Calculated properties

Q: What does LAK on r2SCAN geometries give for an O atom (neighbours Zn at 2.01 Å (which has 5 O), Zn at 2.05 Å (4 O), In at 2.16 Å (5 O), In at 2.16 Å (4 O); 3.52 Å from the defect) at an O vacancy (charge +1; the missing O was bonded to 3 In and 1 Zn; nearest metals In at 1.9 Å, Zn at 2.2 Å, In at 2.5 Å, In at 2.8 Å and In at 2.9 Å) in a-InGaZnO4 at a low density of 5.53 g/cm³ (remark: a learned potential made the glass; this form is never the stable one in HSE06)?
A: The integrated s spin density within the atom's PAW sphere is 0.009 electrons and the p-orbital spin population in the atom's PAW sphere is 0.068 electrons.

Q: What does r²SCAN give for a Ga atom (neighbours O at 1.85, 1.85, 1.92, 1.93 and 2.14 Å; nearest metal Ga at 2.93 Å; 4.98 Å from the defect) at an O vacancy holding one H (charge 0; as H on metal; the missing O was bonded to 3 Ga; nearest metals Ga at 1.7 Å, Ga at 1.8 Å, Ga at 1.9 Å, Ga at 3.3 Å and Ga at 3.3 Å) in Ga2O3 in the amorphous phase (remark: a learned potential made the glass; this form is never the stable one in HSE06)?
A: The integrated s spin density within the atom's PAW sphere is 0.003 electrons, the p-orbital spin population in the atom's PAW sphere is 0.002 electrons and the on-site d spin population (PAW sphere) is 0.001 electrons.

Task: estimate the LAK on r2SCAN geometries result for an In atom (neighbours O at 2.08, 2.08, 2.13, 2.20 and 2.22 Å; nearest metal Ga at 3.18 Å; 4.36 Å from the defect) at an O vacancy (charge +1; the missing O was bonded to 3 In and 1 Ga; nearest metals Ga at 1.7 Å, In at 2.2 Å, In at 2.5 Å, In at 2.9 Å and In at 3.4 Å) in a-In–Ga–Zn–O with cation ratio In:Ga:Zn = 3:1:1 (remark: a learned potential made the glass; this form is never the stable one in HSE06).
Answer: integrated s spin density within the atom's PAW sphere 0.001 electrons, p-orbital spin population in the atom's PAW sphere 0.000 electrons and on-site d spin population (PAW sphere) 0.000 electrons

Q: What does r²SCAN give for a Ga atom (neighbours O at 1.82, 1.83, 1.84 and 1.87 Å; nearest metal Ga at 3.08 Å; 4.81 Å from the defect) at an O vacancy (charge +1; the missing O was bonded to 2 Ga and 1 Zn; nearest metals Ga at 1.8 Å, Zn at 2.0 Å, Ga at 2.7 Å, Ga at 3.2 Å and Ga at 3.7 Å) in a-GaZnO (Ga:Zn = 5:1) (remark: a learned potential made the glass; this form is never the stable one in HSE06)?
A: The integrated s spin density within the atom's PAW sphere is 0.003 electrons, the p-orbital spin population in the atom's PAW sphere is 0.002 electrons and the on-site d spin population (PAW sphere) is 0.001 electrons.

Q: What does LAK on r2SCAN geometries give for an O atom (neighbours Ga at 1.86 Å (which has 3 O), In at 2.09 Å (6 O), In at 2.29 Å (5 O), In at 2.37 Å (6 O); 2.78 Å from the defect) at an O vacancy (charge +1; the missing O was bonded to 1 In and 2 Ga; nearest metals Ga at 1.8 Å, Ga at 2.1 Å, In at 2.3 Å, In at 3.1 Å and In at 3.5 Å) in a-InGaO (In:Ga = 2:1) (remark: a learned potential made the glass; it may ionize in a larger cell; this form is never the stable one in HSE06)?
A: The integrated s spin density within the atom's PAW sphere is 0.006 electrons and the p-orbital spin population in the atom's PAW sphere is 0.059 electrons.

Q: What does LAK on r2SCAN geometries give for an O atom (neighbours Ga at 1.88 Å (which has 4 O), Ga at 2.00 Å (4 O), Ga at 2.01 Å (4 O); 1.76 Å from the defect) at an O vacancy holding one H (charge 0; as H on metal; the missing O was bonded to 3 Ga; nearest metals Ga at 1.7 Å, Ga at 1.9 Å, Ga at 2.2 Å, In at 3.1 Å and Ga at 3.4 Å) in a-InGaO (In:Ga = 1:5) (remark: a learned potential made the glass; this form is never the stable one in HSE06)?
A: The integrated s spin density within the atom's PAW sphere is 0.012 electrons and the p-orbital spin population in the atom's PAW sphere is 0.067 electrons.

Task: estimate the LAK on r2SCAN geometries result for a Ga atom (neighbours O at 1.80, 1.82 and 1.83 Å; H at 1.74 Å; nearest metal Ga at 3.05 Å; 1.74 Å from the defect) at an O vacancy holding one H (charge 0; as H on metal; the missing O was bonded to 3 Ga; nearest metals Ga at 1.9 Å, Ga at 1.9 Å, Ga at 2.0 Å, Ga at 3.3 Å and Ga at 3.3 Å) in a-In–Ga–Zn–O with cation ratio In:Ga:Zn = 1:3:2 (remark: a learned potential made the glass; it may ionize in a larger cell; this form is never the stable one in HSE06).
Answer: integrated s spin density within the atom's PAW sphere 0.010 electrons, p-orbital spin population in the atom's PAW sphere 0.014 electrons and on-site d spin population (PAW sphere) 0.004 electrons

Q: What does HSE06 on r2SCAN geometries give for an In atom (neighbours O at 2.04, 2.17, 2.26, 2.28 and 2.29 Å; nearest metal In at 2.99 Å; 2.83 Å from the defect) at an O vacancy holding one H (charge 0; as H on metal; the missing O was bonded to 4 In; nearest metals In at 1.9 Å, In at 2.3 Å, Zn at 2.6 Å, In at 2.8 Å and In at 2.9 Å) in a-In–Ga–Zn–O with cation ratio In:Ga:Zn = 10:1:1 (remark: a learned potential made the glass; it may ionize in a larger cell; this form is never the stable one in HSE06)?
A: The integrated s spin density within the atom's PAW sphere is 0.053 electrons, the p-orbital spin population in the atom's PAW sphere is 0.036 electrons and the on-site d spin population (PAW sphere) is 0.012 electrons.

Q: What does LAK on r2SCAN geometries give for a Zn atom (neighbours O at 1.88, 1.94 and 2.04 Å; nearest metal Ga at 3.00 Å; 1.89 Å from the defect) with the most spin in its sphere at an O vacancy (charge +1; the missing O was bonded to 4 Zn; nearest metals Zn at 1.9 Å, Zn at 2.0 Å, Zn at 2.3 Å, Zn at 2.5 Å and Zn at 2.6 Å) in a-In–Ga–Zn–O with cation ratio In:Ga:Zn = 1:3:6 (remark: a learned potential made the glass; it may ionize in a larger cell; this form is never the stable one in HSE06)?
A: The integrated s spin density within the atom's PAW sphere is 0.038 electrons, the p-orbital spin population in the atom's PAW sphere is 0.038 electrons and the on-site d spin population (PAW sphere) is 0.014 electrons.

Q: What does HSE06 on r2SCAN geometries give for an O atom (neighbours Ga at 1.82 Å (which has 4 O), In at 2.21 Å (4 O), In at 2.24 Å (6 O); 4.9 Å from the defect) at an O vacancy holding one H (charge 0; as H on metal; the missing O was bonded to 1 In and 2 Ga; nearest metals Ga at 1.9 Å, Ga at 1.9 Å, Zn at 3.0 Å, Ga at 3.1 Å and Ga at 3.2 Å) in a-In–Ga–Zn–O with cation ratio In:Ga:Zn = 1:2:1 (remark: a learned potential made the glass; this form is never the stable one in HSE06)?
A: The integrated s spin density within the atom's PAW sphere is 0.007 electrons and the p-orbital spin population in the atom's PAW sphere is 0.048 electrons.

Task: estimate the LAK on r2SCAN geometries result for a Ga atom (neighbours O at 1.83, 1.88 and 1.95 Å; nearest metal Zn at 3.04 Å; 1.77 Å from the defect) with the most spin in its sphere at an O vacancy (charge +1; the missing O was bonded to 3 Ga; nearest metals Ga at 1.8 Å, Ga at 2.4 Å, Ga at 2.8 Å, Ga at 2.9 Å and Ga at 3.1 Å) in a-In–Ga–Zn–O with cation ratio In:Ga:Zn = 1:4:1 (remark: a learned potential made the glass; this form is never the stable one in HSE06).
Answer: integrated s spin density within the atom's PAW sphere 0.161 electrons, p-orbital spin population in the atom's PAW sphere 0.129 electrons and on-site d spin population (PAW sphere) -0.002 electrons

Q: What does HSE06 on r2SCAN geometries give for an O atom (neighbours Zn at 1.90 Å (which has 3 O), In at 2.07 Å (5 O), In at 2.07 Å (4 O); 3.07 Å from the defect) at an O vacancy (charge +1; the missing O was bonded to 1 In and 3 Zn; nearest metals Zn at 1.6 Å, Zn at 1.9 Å, In at 2.5 Å, Zn at 3.2 Å and Zn at 3.5 Å) in a-In–Ga–Zn–O with cation ratio In:Ga:Zn = 2:1:2 (remark: a learned potential made the glass; this form is never the stable one in HSE06)?
A: The integrated s spin density within the atom's PAW sphere is 0.003 electrons and the p-orbital spin population in the atom's PAW sphere is 0.030 electrons.